Simulation summary

1. Sb6 Ti6 Zr1(10-11) surface (P6/mmm), 12.9 Å thick film: DFT (PBEsol) average DOS within approximately ±0.2 eV of the Fermi level 0.726 states/eV per atom